Calculated properties

Compound, Symmetry, Case, Functional, Remark, Surface energy [J/m²]
Ca3IrIn3Ge2, P-62m, "(10-10)-oriented surface, 12.6 Å film", optB88-vdW, doubtful: it includes the strain energy of another functional's geometry, 1.0
YbRu2Si2, I4/mmm, "(100)-oriented surface, 4.1 Å film", PET-OMat-S (machine-learned potential), -, 2.1
V3Mo2Ru, P4/mmm, "(110)-oriented surface, 8.5 Å film", HSE06 hybrid DFT, doubtful: it includes the strain energy of another functional's geometry, 3.1
TaMoSi, P-62m, "(10-10)-oriented surface, 17.9 Å film", PET-OMat-S (machine-learned potential), -, 2.6
Ag4Cu3, I4mm, "(100)-oriented surface, 7.1 Å film", DFT (PBEsol), -, 1.4
ScNi8P2, C2/m, "(001) surface, 6.7 Å film", HSE06 hybrid DFT, doubtful: it includes the strain energy of another functional's geometry, 1.8
MnFe2Ga, Fm-3m, "(110) surface, 7.9 Å film", DFT (PBEsol), not the ground state, 2.7
Zr2In, C2/m, "(001) surface, 20.7 Å film", SOGGA, doubtful: it includes the strain energy of another functional's geometry, 1.7